Calculated properties

InRhF6 [C2/m], sheet, 3 layers by r2SCAN-L => ionization potential 7.25 eV
rock salt strontium sulfide, (001)-oriented surface, film thickness 9.0 Å by AM05 => ionization potential 4.15 eV
tetragonal Sn2Pb3S3Se2 [I4mm], (100)-oriented surface, film thickness 8.4 Å by DFT (LDA) => ionization potential 4.74 eV
hexagonal NiPdLa2Sb2 [P-6m2], (11-20)-oriented surface, film thickness 9.0 Å by DFT-HSE06 => ionization potential 4.02 eV
Bi2Se3 [R-3c], (0001) surface, 6.5 Å film by DFT-HSE06 => ionization potential 5.24 eV
GeTe2 (germanium ditelluride), thin film exposing the (001) face, thickness of about 12 Å, with substitution of the outermost Te by S by DFT (LDA) => ionization potential 5.27 eV
ZrSe2Cl2, point defect F(Cl) in a sheet, x_F = 8.33% by DFT-HSE06 => ionization potential 6.43 eV
tetragonal CsCl2 [I4/mmm], (110)-oriented surface, film thickness 10.0 Å by EV93 => ionization potential 5.64 eV
KIrF6 (potassium hexafluoroiridate(V)), thin film exposing the (11-20) face, ~8 Å thick, indexed on the ordered crystal's axes by DFT-r2SCAN => ionization potential 7.39 eV
SrAuAs [P63/mmc], (11-20) surface, 4.5 Å film by DFT-HSE06 => ionization potential 4.03 eV
monoclinic HgCd4S4Te [Cm], (010)-oriented surface, film thickness 6.3 Å by DFT (LDA) => ionization potential 5.80 eV
monoclinic ordered PbS0.75Se0.25 [P21/m], (010)-oriented surface, film thickness 8.4 Å by DFT-PBEsol => ionization potential 4.62 eV